r2SCAN meta-GGA gives a (10-14)-oriented SrZrN2 surface (R-3m, #166) an E_vac − E_VBM of 2.98 eV.

r2SCAN+rVV10 predicts that the (21-1) surface of Ag2Sn2Te3 (P21/c) has an E_vac − E_VBM of 4.79 eV.

r2SCAN+U predicts that a (101)-oriented scheelite-type PWO surface has an E_vac − E_VBM of 6.24 eV.

r2SCAN+U predicts that a (012)-oriented LaCuO3 surface (Ibca, #73) has an E_vac − E_VBM of 5.07 eV.

r2SCAN meta-GGA predicts that a (01-1)-oriented Al6TeO12 surface (P-1, #2) has an E_vac − E_VBM of 6.72 eV.

r2SCAN meta-GGA predicts that the (100) surface of SiO2 (C2/m) has an E_vac − E_VBM of 9.06 eV. As measured, SiO2 (amorphous) has an ionisation energy of 9.4 eV.

r2SCAN+rVV10 predicts that a (100)-oriented IrPSe surface (P213, #198) has an E_vac − E_VBM of 5.30 eV.

r2SCAN meta-GGA gives a (110)-oriented ZrTeO4 surface (C2/c, #15) an E_vac − E_VBM of 5.41 eV.

r2SCAN meta-GGA gives a (0001)-oriented BiRh3S6 surface (P-31c, #163) an E_vac − E_VBM of 4.25 eV.

r2SCAN meta-GGA predicts that a (110)-oriented Zn4Be3Ge3O13 surface (P-43n, #218) has an E_vac − E_VBM of 7.18 eV.

r2SCAN meta-GGA gives a (102)-oriented Be2PoSe surface (I-42d, #122) an E_vac − E_VBM of 5.44 eV.

r2SCAN+U gives a (100)-oriented Co2FeAu3O6 surface (C2/m, #12) an E_vac − E_VBM of 5.07 eV.

r2SCAN meta-GGA predicts that a (0001)-oriented rhombohedral yttrium oxyfluoride surface has an E_vac − E_VBM of 6.73 eV.

r2SCAN+rVV10 predicts that a (310)-oriented ZnInGeN3 surface (C2221, #20) has an E_vac − E_VBM of 5.64 eV.

r2SCAN meta-GGA gives a (100)-oriented SrSc4Si5O17 surface (P21/m, #11) an E_vac − E_VBM of 6.81 eV.

r2SCAN+rVV10 predicts that a (001)-oriented K2HgZn2GeTe6 surface (C2/c, #15) has an E_vac − E_VBM of 4.59 eV.